* thallium(I) astatide in No. 225: r2SCAN calculated electronic band gap 2.01 eV
* LiAgNaTaTe4 in P222, on the lattice of LiAgCuTaTe4: r2SCAN calculated electronic band gap 0.83 eV
* CaSn₂Te₃ in No. 164, +1% isotropic strain within the (0001) plane: HSE06 calculated electronic band gap 0.95 eV
* K2CdSnCl6 in R3, on the lattice of K2CdSnBr6: HSE06 calculated electronic band gap 3.54 eV
* B1 yttrium(III) nitride, -0.5% isotropic strain within the (111) plane: GW (G0W0@r²SCAN) calculated electronic band gap 0.78 eV; vs experiment: unstrained YN (Fm-3m): band gap 1.5 eV
* InAlS₂ in No. 8: sX-LDA calculated electronic band gap 0.93 eV
* CdIn₂SiO₆ in No. 146, R3 configuration, 65% heteroatomic pairs: PBEsol calculated electronic band gap 1.31 eV
* Cs₂Na₂HfS₄ in No. 21: PBE0 calculated electronic band gap 4.65 eV
* Ga₅N₂P₂As in No. 44, under uniaxial strain of +2% in the [010] direction, other dimensions fixed: HSE06 calculated electronic band gap 1.24 eV
* UReB3 in P63/mmc, +2.4% uniaxial strain along [11-20]: r2SCAN calculated electronic band gap 0.00 eV
* CaRhCoP2 in I-4m2, at 16 GPa: PBEsol+DMFT calculated electronic band gap 0.00 eV
* Mg₂PbHg₂Te₅ in No. 160: r²SCAN0 calculated electronic band gap 1.58 eV